Ge(001)-(2×1):H, neutral Al atom on Ge's site, 1.28 nm² cell / rev-vdW-DF2//r2SCAN+rVV10 (remark: r2SCAN+rVV10 missed its lab check) / segregation energy from the ninth to the sixth atomic layer, negative if favourable 0.01 eV / surface segregation energy from atomic layer 9 to atomic layer 1 (top layer = 1), with the site's H displaced to the gas as ½ H$_{2}$, negative if favourable 0.43 eV
Si(001)-(2×1):H at an in-plane strain of +3.0%, neutral S atom on Si's site, 2.51 nm² cell / rev-vdW-DF2//r2SCAN+rVV10 (remark: r2SCAN+rVV10 missed its lab check; may include the trapping of the dopant's carrier; the dopant has lost some of that site's bonds) / segregation energy from the ninth to the sixth atomic layer, negative if favourable 0.01 eV
Si(001)-(2×1):Br, neutral In atom on Si's site, 2.36 nm² cell / rev-vdW-DF2//r2SCAN+rVV10 (remark: r2SCAN+rVV10 missed its lab check) / segregation energy from the ninth to the sixth atomic layer, negative if favourable -0.04 eV / surface segregation energy from atomic layer 9 to atomic layer 1 (top layer = 1), with the site's Br displaced to the gas as ½ Br$_{2}$, negative if favourable 0.57 eV